Task: estimate the DD-RSH-CAM with spin-orbit coupling result for Al₃PSe₃ (Pc).
Answer: computed band gap Eg 2.63 eV

Q: What does r²SCAN give for BaIn₂Se₄ (Cccm)?
A: The enthalpy of formation is -1.26 eV/atom.

Q: What does r2SCAN+rVV10 give for Lu2(SO4)3 (C2)?
A: The net magnetization is 0.00 μB/atom.

Q: What does GGA-PBE give for TaOs₂Be (Fm-3m)?
A: The enthalpy of formation is -0.19 eV/atom.

Task: estimate the r2SCAN+rVV10 result for Ta3MoCN3 (Pmm2).
Answer: net magnetization 0.00 μB/atom

Task: estimate the r²SCAN result for KBa2OsO6 (P21/c).
Answer: calculated density 6.14 g/cm^3, formation energy with respect to competing phases -2 meV/atom, cohesive energy 5.13 eV/atom and DOS at the Fermi level 0.27 per eV per atom

Task: estimate the r2SCAN+rVV10 result for LaCoI (P-3m1).
Answer: calculated density 6.10 g/cm^3, formation energy with respect to competing phases 63 meV/atom, cohesive energy 4.39 eV/atom and DOS at the Fermi level 0.34 per eV per atom

Task: estimate the r²SCAN result for ReCoOs₂Ir₄ (P4/nmm).
Answer: average volume per atom 13.8 Å³ per atom

Q: What does r²SCAN give for KBrO₃ (R3m)?
A: The calculated density is 3.28 g/cm^3, the formation energy with respect to competing phases is 145 meV/atom and the cohesive energy is 2.81 eV/atom.
As measured, it has a density of 3.27 g/cm³ (hexagonal, 298 K).

Task: estimate the GGA-PBEsol result for BaAlBO4 (R3).
Answer: average volume per atom 13.3 Å³ per atom

Q: What does r²SCAN give for NiSbO₄ (Cmmm)?
A: The net magnetization is 0.17 μB/atom.

Q: What does r2SCAN+U, with Eu²⁺ and U = 5 eV give for Eu₃Bi₂S₆ (C2/m)?
A: The lowest empty 4f level in r2SCAN+U is 10.7 eV and the uppermost filled 4f level position calculated with r2SCAN + Hubbard U is 0.6 eV.

Q: What does HSEsol give for K₃Ag₃P₂ (R-3m)?
A: The computed band gap Eg is 1.75 eV.

Q: What does r2SCAN+D4 give for SbSe2Br7 (P-1)?
A: The average volume per atom is 34.1 Å³ per atom.

Q: What does r²SCAN give for LaZr₂S₄ (P2/m)?
A: The bulk modulus K is 81 GPa.

Q: What does RPBE give for HfOsAs (P-62m) (compare: mixture)?
A: The V0 (RPBE) is 16.81 Å³ per atom and the formation energy computed using the RPBE functional is -0.481 eV/atom.